First-principles data

[TASK] tetragonal Ga2Al3N5 (gallium aluminum nitride) in I-4m2, #119, neutral N-site vacancy (next to 4 Ga), 50-atom supercell: total spin magnetic moment of the cell = 0.995 μ_B, largest local magnetic moment (spin contribution) = 0.106 μ_B
[AM05] Mg3Pd2Ag3 in P-62m, Cd substituting for Mg, 1 in 9 (remark: doubtful: it includes the strain energy of another functional's geometry): energy of substitution = 0.43 eV
[r2SCAN+D3(BJ)] PtPd3Se8 in C2/m, sheet, 2 layers: electron work function = 5.09 eV
[HSE06] orthorhombic Rh3GeBi2 in Cmc21, #36, (010) surface plane, 10.1 Å slab (remark: doubtful: it includes the strain energy of another functional's geometry): surface formation energy = 0.95 J m-2
[BLYP] monoclinic ZrVS4 (zirconium vanadium sulfide) in Pc, #7, (010) surface plane, 18.1 Å slab (remark: doubtful: it includes the strain energy of another functional's geometry): surface formation energy = 0.42 J m-2
[r²SCAN] tetragonal Ca2BeN2 (calcium beryllium nitride) in I4/mmm, #139, (100) surface plane, 7.0 Å slab: electron work function = 2.56 eV
[HSE06] monoclinic Al2B2N3As in Cm, #8, (010) surface plane, 6.6 Å slab: theoretical E_g (direct) = 1.784 eV
[HSE06] Hg3SSe2 in Cmc21, (100) surface, 6.4 Å film: theoretical E_g (direct) = 1.937 eV
[HSE06] Cs3RbMg4P4 in I4mm: electron band mass = 0.28 m_e
[SCAN+rVV10] monoclinic TaHf2S4Se2 in C2/m, #12 (remark: doubtful: it includes the strain energy of another functional's geometry): formation energy per atom = -1.45 eV/atom
[GGA-PBEsol] tetragonal RbMnSe2 (rubidium manganese selenide) in I-4m2, #119: electronic DOS in a window of about ±0.4 eV centered on the Fermi energy = 0.460 states/eV per atom, spin polarization near the Fermi level = 94.26 %, largest local magnetic moment (spin contribution) = 3.651 μ_B
[r2SCAN+rVV10] tetragonal MgNiSi (magnesium nickel silicide) in P4/nmm, #129: electronic DOS in a window of about ±0.4 eV centered on the Fermi energy = 0.511 states/eV per atom